Simulation summary

Formula & Symmetry & Method & Result \\
\hline
CuFeMnS3 & Cm & DFT-r2SCAN & theoretical minimum direct energy gap 0.55 eV \\
Pr3MnBi5 & P63/mcm & DFT-r2SCAN & ρ 9.46 g/cm³; energy relative to the most stable decomposition products 92 meV per atom; N(EF) 0.38 per eV per atom \\
F4MnNa & P21/c & r²SCAN+U & theoretical electronic band gap 2.1 eV \\
F7Mo2Rb & Fm-3m & r²SCAN+U & cell volume per atom 14 Å3/atom \\
AlB2Be2 & R-3m & DFT-r2SCAN & cell volume per atom 9 Å3/atom \\
Lu2O7Sc3 & C2/m & DFT-PBE & net magnetization 0.0 μB per atom \\
MnRh2Zr & Fm-3m & DFT-r2SCAN & enthalpy of formation -0.8 eV per atom \\
BFe5 & Cmcm & DFT-r2SCAN & cell volume per atom 11 Å3/atom \\
B3CN2Na & Amm2 & DFT-r2SCAN & modulus of rigidity 70 GPa; Young's modulus E 174 GPa \\
Ce3Te & Pm-3m & DFT-PBE & ρ 8.57 g/cm³; energy relative to the most stable decomposition products 75 meV per atom; cohesive energy 4.50 eV per atom; N(EF) 2.11 per eV per atom \\
LaYO3 & Cm & DFT-HSE06 & theoretical electronic band gap 4.9 eV \\
FeP4Si4 & P1 & r²SCAN+rVV10 & cell volume per atom 16 Å3/atom \\